Calculated properties

Formula, Space group, Case, Method, Remark, Isotropic ¹⁷O hyperfine coupling a [MHz], Axial ¹⁷O hyperfine coupling b (A∥ = a + 2b) [MHz], Quadrupole coupling eQVzz/h of ¹⁷O [MHz], Net spin on the atom (in its Voronoi cell) [electrons]
m-zirconium(IV) oxide, -, "complex of a lanthanum atom occupying a zirconium lattice site and a hafnium atom occupying a zirconium lattice site (La_Zr–Hf_Zr), charge 0, spin 1/2, about C1 symmetry, nucleus: O with 1 O at 2.11 Å, 3 Zr at 2.21 to 2.25 Å and 1 Hf at 2.50 Å, 2.11 Å from the atom with the most spin", PBEsol on HSE06 geometries, "a lower, rearranged state exists", -52.4, -63.9, -5.99, 0.410
monoclinic HfO2, P21/c, "Lu on Hf's site next to interstitial Cu, charge +1, spin 1/2, about C1 symmetry, nucleus: O with 1 Cu at 1.90 Å, 2 Hf at 2.13 to 2.15 Å and 1 Lu at 2.28 Å, 1.9 Å from the atom with the most spin", PBEsol on HSE06 geometries, -, -24.7, -18.7, -4.15, 0.112
alpha-aluminum(III) oxide, -, "complex of a zinc atom occupying an aluminum lattice site and a magnesium atom occupying an aluminum lattice site (Zn_Al–Mg_Al), charge +1, spin 3/2, about C1 symmetry, nucleus: O with 3 Al at 1.84 to 1.96 Å and 1 Zn at 1.93 Å, 6.58 Å from the atom with the most spin", PBEsol on HSE06 geometries, -, -5.50, -8.31, -4.13, 0.153